Simulation summary

Compound	Symmetry	Case	Method	Remark	Result	experimental value
Sc2Se3	Immm	-	HSE06	-	calculated E_gap 1.49 eV	Sc2Se3 (Fddd): band gap = 2.13 eV
KIrTe2	P-3m1	-	PBEsol+SOC	-	conduction-band effective mass 0.28 mₑ	-
BaSrAg4S4	C2/m	-	LDA	-	atomic volume 21.6 Å3/atom	-
InTaO4	Cmmm	+4.5% shear strain between [010] and [100]	r2SCAN+D3(BJ)-ATM	-	total energy per atom referenced to zero strain 2.276 meV atom⁻¹; shear stress component 1.336 GPa	-
Cd1 Te2 Zn1	No. 156	-	vdW-DF3-opt1	-	calculated E_gap 0.00 eV	-
RbKNa2SeS	Imm2	-	PBEsol	-	atomic volume 27.9 Å3/atom	-
Ag3 Au1 Se2	No. 155	uniaxially strained by -2% along [11-20]	PBEsol	without LO-TO splitting	highest optical phonon frequency at Γ 199 cm⁻¹	-
PbRuTeO6	P312	+1% biaxial strain in the (0001) plane	HSE06	without LO-TO splitting	highest optical phonon frequency at Γ 674 cm⁻¹	-
Li1 O4 Rb1 Zn3	No. 8	-	HSE06	-	calculated E_gap 3.39 eV	-
titanium(III) nitride	-	-1% isotropic strain within the (111) plane	LDA	without LO-TO splitting	highest optical phonon frequency at Γ 569 cm⁻¹	-
Cd3 Mg2 Te6 Zn1	No. 115	-	optB88-vdW	-	m_h* (harmonic average over directions) 0.245 mₑ	-
As1 I1 Se1	No. 156	-	r2SCAN+D3(BJ)	-	ΔH_f -0.26 eV per atom	-